Calculated properties

Calculations on FeHf₅Sb₂ (I4/mcm, tetragonal) with r²SCAN yield a density of 12.07 g/cm³, an energy above competing phases of 18 meV/atom, a cohesive energy of 5.64 eV/atom and a states at Fermi level of 0.74 per eV per atom.

Calculations on a neutral O vacancy in Ag3AsO4 (P-43n) with r²SCAN yield a change of the net moment by a vacancy of 0.00 μB.

With r²SCAN, we obtain for cesium tetratellurite (I4̄2d, tetragonal) a formation energy of -1.3 eV per atom.

Calculations on the (312) surface of K2HgGeTe4 (I-42m) with r²SCAN yield a surface energy of 0.3 J/m².

Calculations on Ni8GaB15O32 (P1) with r2SCAN+U yield a density of 4.57 g/cm³ and an energy above competing phases of 35 meV/atom.

Calculations on Zn₂CaN₂ (P3̄m1, trigonal) with HSE06 yield a scattering efficiency of the strongest Raman line above 50 cm⁻¹ in HSE06 of 106.3 10⁻⁹ per cm and steradian, a scattering efficiency of all the Raman lines above 50 cm⁻¹, longitudinal ones aside, in HSE06 of 300.3 10⁻⁹ per cm and steradian, a share of the strongest Raman line in the spectrum's area, in HSE06 of 35 % and a highest vibration at Γ, without the longitudinal shift, in HSE06 of 475 cm⁻¹.

With r²SCAN, we obtain for Cr₂V₂C₃ (Cmcm, orthorhombic) an energy above competing phases of 94 meV/atom, a cohesive energy of 5.85 eV/atom and a states at Fermi level of 0.51 per eV per atom.

With LDA, we obtain for the Mo₃W(211) surface (Fm3̄m, cubic) a surface energy of 3.5 J/m².

With derived from HSE06, and from the study of a defect (r2SCAN, against HSE06's band edges), we obtain for Be substituting for Al (BeAl) in AlZnPS (R3m, rhombohedral) a distance of the dopant's acceptor level from the nearer band edge of 0.19 eV.

Calculations on the ZnZr₃O(130) surface (Cmcm, orthorhombic) with the study of adsorption in HSE06 (starting from r2SCAN's structures) yield an adsorption energy of H by HSE06 of -1.23 eV.

Calculations on CdMg₂Se₃ (C2/m, monoclinic) with HSE06 yield a calculated least direct gap of 1.67 eV and a calculated band gap with spin-orbit coupling of 1.66 eV.

With r²SCAN, we obtain for K₂BrCl (R3̄m, rhombohedral) a magnetic moment of 0.0 μB per atom.

With r²SCAN, we obtain for TaNb4Ni4P4 (I4/m) a shear modulus of 122 GPa and a Young's modulus of 310 GPa.

Calculations on SbSi31O64 (C2) with r²SCAN yield a volume of 15 Å³ per atom.

With r²SCAN, we obtain for the (111) surface of BaAu2In2 (Pnma) a surface energy of 0.7 J/m².

With PET-MAD, by classical dynamics, we obtain for SrRh2B2 (Fddd) (temperature: 1600) a mean linear thermal expansion from 300 K to 1600 K in dynamics under a universal potential of 9.7 10⁻⁶/K.

With r²SCAN, we obtain for InAg₅Ca₁₂ (Immm, orthorhombic) a density of 3.35 g/cm³, an energy above competing phases of 20 meV/atom, a cohesive energy of 2.58 eV/atom and a states at Fermi level of 0.63 per eV per atom.

With r2SCAN+rVV10, we obtain for Sc₅Se₅S₂ (C2/m, monoclinic) a volume of 21 Å³ per atom.

With r2SCAN+U, at the ground state's structure, we obtain for BaZn2O3 (Immm) an estimated depth of Ce³⁺'s 5d level below the conduction band of -0.27 eV.

Calculations on the Al₃NiHf₂(112̄2) surface (P6₃/mmc, hexagonal) with r²SCAN yield a work function of 4.1 eV.

Calculations on wurtzite-derived Zn₂PN₃ with r²SCAN yield an electronic permittivity by r2SCAN of 4.97.

Calculations on In₂Rb₄S₅ (P1̄, triclinic) with r²SCAN yield a shear modulus of 8 GPa and a Young's modulus of 21 GPa.

With r²SCAN, we obtain for the Al₂CaGe₂(101̄2) surface (P3̄m1, trigonal) a work function of 3.1 eV.

With HSE06, we obtain for Gd3Te4 (C2/m) a calculated band gap of 0.0 eV.